DFT results

- gaseous RuI(CO)3, name: tricarbonyliodoruthenium: ωB97M-V//ωB97X-D3(BJ) (remark: not checked against measurements) vertical IE 8.46 eV, adiabatic IP 7.96 eV
- CH$_3$CCHCCH(a) → CH$_2$CCHCCH(a) + H(a) on IrAl(110)-Al/Ir: harmonic transition-state theory on r²SCAN+rVV10//rev-vdW-DF2 (remark: the same calculation in rev-vdW-DF2 missed its lab check on barriers) log10(k$_f$/s⁻¹) at 200 °C 3.1, log10(k$_f$/s⁻¹) at 300 °C 4.6, log10(k$_f$/s⁻¹) at 400 °C 5.7, 300 °C reverse rate constant per site at unit coverages, log10(k/s⁻¹) 5.1
- thermal ALD of Al$_3$Sc on Al/Sc-terminated Al$_3$Sc(111) using ScI$_3$ and then Al(CH$_3$)$_3$, doses: 10 Pa for 2 s then 100 Pa for 10 s, with 5 s purges: a mean-field microkinetic model on RPBE//rev-vdW-DF2 (worse than guessing on published processes) (remark: this model missed its lab check; saturation is unsure, as dense layers rebuild the surface; the cycles deposit an excess of the co-reactant's metal, with solid C favoured) net Al atom uptake per ALD cycle at 400 °C 2.3 atoms/nm², net Sc atom uptake per ALD cycle at 400 °C 0.013 atoms/nm²
- amorphous InGaZnO4 of low density (5.24 g/cm³), Zn atom (bonded to 4 O; to 5 O without the defect; 2.33 Å from the defect) at an O vacancy holding one H (charge -1; as H on metal; the missing O was bonded to 2 In and 2 Zn; nearest metals Zn at 2.1 Å, In at 2.2 Å, In at 2.3 Å, Zn at 2.3 Å and Ga at 3.4 Å): r2SCAN (remark: not checked against measurements; a learned potential made the glass; it may ionize in a larger cell; metals trap two of the electrons, and in HSE06 such forms are almost never as stable as charge +1; without the cell's charged background, about 0.2 eV higher per unit of positive charge; with the core hole its sign may differ) initial-state Zn 1s core-level binding energy shift relative to the Zn average in the defect-free film 0.52 eV, initial-state contribution to the Zn 1s binding energy shift, referenced to the same atom with no defect present 0.48 eV
- aqueous-phase deprotonation step [As(H$_2$PO$_4$)(OH)$_2$] → [As(HPO$_4$)(OH)$_2$]⁻ + H⁺, ligand, in any protonation state: phosphate: LC-ωPBE-D3(BJ)/SMD//B3LYP-D4 with no outer waters and a literature proton hydration energy (remark: the same calculation in ωB97M-V/SMD missed its lab check; the method's mean absolute error on like measurements is 4.1 log units) −log₁₀ K$_a$ (T = 25 °C) 2.4
- YAl2Ge2 [P-3m1], r2SCAN structure: r²SCAN + Boltzmann transport with a constant mean free path (remark: this method missed its lab check; so anisotropic that a polycrystal's value can lie far from the mean) ordinary Hall coefficient for B ∥ a and ω$_{cτ}$ ≪ 1 at 295 K (R$_H$ < 0 for electrons) -7.38 ×10⁻¹⁰ m³/C, normal Hall coefficient at 295 K in a weak magnetic field parallel to c (negative for n-type conduction) -1.33 ×10⁻¹⁰ m³/C, direction-averaged ordinary low-field Hall coefficient R$_H$ at 295 K (negative for electrons) -5.36 ×10⁻¹⁰ m³/C
- otherwise H-covered Si0.75Ge0.25(001)-2×1, strained to the lattice of Si (−1.0%), reaction SiHCl3(g) → SiHCl2* + Cl* (dissociative adsorption) at the two atoms of one dimer (bare Si and bare Si), 2.36 nm² cell: r²SCAN+rVV10 (remark: this method missed its lab check on barriers; one random arrangement of the alloy) activation barrier from the adsorbed state 0.19 eV, transition-state energy relative to the separated reactants -0.15 eV, reverse barrier 2.25 eV, energetic span of the reaction path (largest rise from any state to a later one) 0.19 eV
- gaseous ReO2(NH2), name: amidodioxorhenium: ωB97X-D3(BJ) zero-point vibrational energy 0.877 eV, lowest harmonic vibrational frequency 155 1/cm, maximum harmonic wavenumber ν̃_max 3670 1/cm
- amorphous Si$_3$N$_4$ surface with 4.3 NH$_2$ nm⁻² and 4.3 NH nm⁻², reaction N-H* + Ru(cymene)(chd) → N-Ru(cymene)(chd·H)* (Ru(cymene)(chd) = (1,3-cyclohexadiene)(p-cymene)ruthenium) at a full inhibitor layer of acetylacetone (enol) (bound by Hacac + NH2* → C5H7O2* + NH3; 3.4 per nm²), 1.16 nm² cell, gas at 10 Pa: transition-state theory on HSE06-D3(BJ)//r²SCAN+rVV10 (remark: not checked against measurements; from a constrained structure, not a true saddle; its edge-sharing tetrahedra may be unusually reactive; one patch of a glass that a learned potential made; the final products' energy is unknown; the slab has a lower form; with estimated vibrations) log10 of the net rate per site in s⁻¹ at 150 °C, for this reaction in the absence of competing ones -63.8, log10 of the net rate per site in s⁻¹ at 250 °C, for this reaction in the absence of competing ones -51.8, log10 of the net rate per site in s⁻¹ at 350 °C, for this reaction in the absence of competing ones -43.6
- rutile TiO$_2$ with 2 Ti replaced by Y and 2 interstitial lithium in a supercell of 8 formula units, lowest arrangement found, stress-free, space group C2, the ideal rutile cell's axes a ≤ b, single domain at 0 K and fixed strain: LDA (remark: the same calculation in r2SCAN+rVV10 missed its lab check; functionals disagree over twofold along one direction; functionals disagree on how polar it is; the cell is polar, so this may be a frozen ferroelectric's response; undoped rutile TiO2 comes out much too soft) lowest principal static dielectric constant 20.7, intermediate principal component of the diagonalized static dielectric tensor 52.4, max. principal static k-value 111
- monoclinic ZrO$_2$ [P2$_1$/c], Au$_{Zr}$: DD-RSH-CAM zero-phonon line for hole capture in charge state -2 3.73 eV, d$_{FC}$ (hole capture, initial charge state -2) 1.39 eV, average phonon energy ⟨ħω⟩ for hole trapping at a defect of charge -2 65 meV, Huang–Rhys factor S (lower bound, hole capture, q = -2) 21.3, classical hole capture barrier (q = -2) 0.98 eV, luminescence band maximum for radiative capture of a hole by the defect with charge -2 2.34 eV
- 4H-SiC, Ca$_{C}$, on the 2b site with 4 Si neighbours at a mean 1.88 Å, with the pure elements as reservoirs: HSE06 (remark: not checked against measurements) defect formation energy at mid-gap 10.42 eV, most stable charge state with the Fermi level at midgap 2 e, formation energy at the VBM for charge state +4 5.81 eV, formation energy at the VBM for charge state +3 6.27 eV, formation energy at the VBM for charge state +2 7.28 eV, formation energy at the VBM for charge state +1 8.91 eV
- an extra Co atom in amorphous GeSe2, mean over cells' lowest sites: HSE06 on r²SCAN geometries (remark: not checked against measurements; a learned potential made the glass; the guest binds to a flaw of the glass in some cells; this method may prefer other sites) transition level (+2/0) above E$_v$ 0.42 eV
- an isolated pair of neutral B and Ag atoms, lowest electronic state found, relative to the separate atoms: scalar-relativistic Hartree-Fock (remark: not checked against measurements) potential energy of interaction with the atoms 0.125 Å apart 10716.2 eV, potential energy of interaction with the atoms 0.15 Å apart 7782.5 eV, potential energy of interaction with the atoms 0.2 Å apart 4611.9 eV, potential energy of interaction with the atoms 0.25 Å apart 2929.8 eV, potential energy of interaction with the atoms 0.3 Å apart 1925.4 eV, potential energy of interaction with the atoms 0.35 Å apart 1310.4 eV
- CC(C)NH$_2$ on Co(0001): rev-vdW-DF2 shortest C-Co distance (adsorbate C, surface Co) 1.87 angstrom, C-C bond length of the adsorbed species 1.44 angstrom, C–N bond distance in the adsorbate 1.36 angstrom, N–H bond distance in the adsorbate 1.02 angstrom
- reaction Mo(CH2CHCH2)Cp(CO)2* → MoCp(CO)2* + CH2CHCH2* on Mo(110) precovered with 1.7 CH2CHCH2 per nm², 1.75 nm² cell: harmonic transition-state theory on rev-vdW-DF2 (remark: this method missed its lab check on clean surfaces' barriers; may be too fast, as any rise to the separated fragments isn't counted) log10 of the unblocked reaction probability per gas-surface encounter at 300 °C (no blocking by the layer) 0.0